First-principles data

PW6B95-D3(BJ)//ωB97X-D3(BJ) gives the O-transfer channel of the gas-phase MoO₂I₂ + CO reaction leading to MoOI₂ + CO₂ (remark: the same calculation in ωB97M-V missed its lab check on activation energies) an activation enthalpy at 298 K (from separated reactants, singlet path) of 107.8 kJ/mol.

HSE06 gives Li₂PtGa (F4̄3m) (remark: not checked against measurements) a Fermi surface area summed over both spins of 36.0 Å⁻², a mean Fermi velocity of 11.3 ×10⁵ m/s and a density of states at the Fermi level of 0.293 states/(eV atom).

r2SCAN+rVV10 predicts that the etch step PF3(g) → F (on 1 Ga) + PF2 (on 1 Ga and 1 N) (PF3 breaking its P-F bond) on pristine GaN(101̄0) (periodic slab with a lateral area of 0.99 nm²) (remark: the saddle covers only a later part of the step) has a zero-point correction to the transition-state energy (relative to the separated reactants) of 0.04 eV.

transition-state theory on ωB97M-V//r2SCAN+rVV10 gives the reaction AsH3 → AsH2* + H* (opening one of the surface's Si-Si bonds) on Si(100)-(2×1), with one H on each dimer atom (1.18 nm² cell, gas at 10 Pa) (remark: r2SCAN+rVV10 missed its lab check on sticking probabilities) a Arrhenius activation energy of the reaction from the adsorbed state (250 °C) of 1.96 eV, a log10 of the rate constant of the reaction from the adsorbed state in s⁻¹ (250 °C) of -7.2, a log10 of the reverse rate constant in s⁻¹ (250 °C) of -8.8 and a log10 of the reaction probability per collision (250 °C) of -20.1.

HSE06 predicts that the C-H pair (C_{O}–Hᵢ) in monoclinic zirconium oxide (P2₁/c) (charge 0, spin 1/2, on the O site with 3 Zr at a mean 2.09 Å, about C1 symmetry, nucleus: H with 1 C at 1.10 Å and 1 Zr at 2.25 Å, part of the defect, 1.1 Å from the atom with the most spin) (remark: this charge is never the stable one) has a principal ¹H hyperfine value (smallest in size) of -6.70 MHz, a principal ¹H hyperfine value (middle in size) of -34.7 MHz and a principal ¹H hyperfine value (largest in size) of -68.5 MHz.

r2SCAN + T-matrix and Boltzmann transport gives Al-site Be (BeAl) in wurtzite aluminium nitride (q = -1, defect density 1×10²⁰ cm⁻³, without phonon-carrier scattering) (remark: this method missed its lab check on dopants that give free carriers) a mean phonon-defect scattering rate from the mass change alone (2 THz) of 0.048 ns⁻¹, a mean phonon-defect scattering rate from the mass change alone (3 THz) of 0.23 ns⁻¹, a mean phonon-defect scattering rate from the mass change alone (4 THz) of 0.71 ns⁻¹, a mean phonon-defect scattering rate from the mass change alone (6 THz) of 3.5 ns⁻¹, a mean phonon-defect scattering rate from the mass change alone (8 THz) of 19 ns⁻¹ and a mean phonon-defect scattering rate from the mass change alone (12 THz) of 72 ns⁻¹.

ωB97M-V//ωB97X-D3(BJ) gives gaseous AlH3(NMe3) (name: trihydrido(trimethylamine)aluminium) a change in the cation's energy on relaxing from the neutral's geometry of -1.09 eV.

ωB97M-V/SMD//B3LYP-D4 predicts that the cleavage of the Ge–Ge bond in GeH₂(GeH₃)-GeH₃ (Ge cluster model) by NH₃ in aqueous solution (3 additional explicit water molecules, 1 M etchant, direct pathway without adduct formation) (remark: this method missed its lab check) has a Gibbs energy of the reactant complex relative to the separated reactants (25 °C) of 26.9 kJ/mol, a Gibbs energy of the first intermediate relative to the separated reactants (with the bond broken and a new group on the center, 25 °C) of 135.1 kJ/mol, a Gibbs energy of the second intermediate relative to the separated reactants (with the bond broken and a new group on the center, 25 °C) of 134.3 kJ/mol, a Gibbs energy of the third transition state relative to the separated reactants (H transfer, 25 °C) of 154.5 kJ/mol and a Gibbs energy of the product complex relative to the separated reactants (25 °C) of 54.1 kJ/mol.